First-principles data

* Ba<sub>2</sub>ZnF<sub>6</sub> (I4/mmm, No. 139): r2SCAN+rVV10 magnetization M 0.00 Bohr magnetons per atom
* ScBeC (P-6m2, No. 187): r2SCAN meta-GGA ρ(300 K) for 8 nm × 8 nm wire from r2SCAN 21.1 μΩ-cm